{"formula": "reaction Ru(cod)(CO)3* → Ru(cyclo[CCH2CH2CHCHCH2CH2CH])(CO)3* + H* on Ru(0001) precovered with 10.1 H per nm²", "case": "1.59 nm² cell, cod: 1,5-cyclooctadiene", "xc": "harmonic transition-state theory on optB88-vdW//rev-vdW-DF2", "remark": "the same calculation in rev-vdW-DF2 missed its lab check on clean surfaces' barriers; the barrier may be far too high, as the path may not begin at the reactant's lowest pose; the search may have missed a lower arrangement of the layer; only an estimate, as no saddle converged; may be too fast, as any rise to the separated fragments isn't counted", "log10 of the reactive sticking coefficient at 300 °C, neglecting site blocking by the layer": 0.0}